First-principles data

## AsInNa2Te4 (P2/m)
r2SCAN results
volume: 29.5 Å³/atom

## AgAuPtZn (P4mm)
r2SCAN results
formation energy: -0.27 eV/atom

## SnGe3S2Se2 (R3m)
SG4 results
volume: 21.2 Å³/atom

## HfZrZnN (C2/m)
HSE06 results
density of states within about 0.4 eV of the Fermi level: 0.326 states/eV per atom
energy of mixing from Hf2ZnN and Zr2ZnN in the R-3m structure: -5.402 meV/atom

## zircon-type lutetium phosphate, at 16 GPa
HSE06 results
calculated smallest direct gap: 8.725 eV
measured: LuPO4 (I41/amd) at ambient pressure: band gap 8.27 eV (approximate)

## AsBa5P7 (Cm), on the lattice of Ca5AsP7
HSE06 results
calculated band gap: 0.89 eV

## Au2Br3Cl (Pm), at 4 GPa
r2SCAN+D3(BJ) results
lowest optical phonon at the zone centre (negative if imaginary): 43.56 cm⁻¹

## BaNi (P63/mmc), on the lattice of BaPt
r2SCAN results
lowest optical phonon at the zone centre (negative if imaginary): -69.41 cm⁻¹

## manganese aluminum (MnAl) (Pm-3m), -1.6% biaxial strain in the (110) plane
optPBE-vdW results
remark: doubtful
energy relative to the unstrained cell: 5.573 meV/atom

## IrKS2 (R3m)
r2SCAN results
formation energy: -0.89 eV/atom

## Mg2Nb2S7 (C2/m)
PBEsol results
volume: 24.1 Å³/atom

## LuMoN3 (Ama2)
HSEsol results
calculated smallest direct gap: 2.433 eV